crystal, symmetry, case, theory, remark, average electron effective mass [m₀], lab value
CsSn2Br5, I4/mcm, "+3% uniaxial strain along [110], other dimensions held", r2SCAN, doubtful, 0.43, -
chalcopyrite CuAlS2, I-42d, -1% biaxial strain in the (001) plane, PBEsol, -, 0.21, "unstrained CuAlS2 (I-42d): electron mass = 0.12 m_e (single crystal, exciton reflectivity analysis)"
HgO, P3221, +1.5% biaxial strain in the (10-10) plane, HSE06+D3, -, 1.15, -
C14H9I, Pnma, at 3 GPa, HSE06+D3(BJ), doubtful, 1.12, -
Se, C2221, -, TASK, -, 0.74, -
cubic SrSnO3, Pm-3m, "+3% biaxial strain in the (111) plane, other dimensions held", LDA (VWN), -, 0.15, -
Cu2GaAlO4, P-3m1, -0.8% biaxial strain in the (0001) plane, PBEsol, -, 0.54, -
hexagonal Gd2O3, -, -0.8% biaxial strain in the (11-20) plane, r2SCAN, -, 0.74, -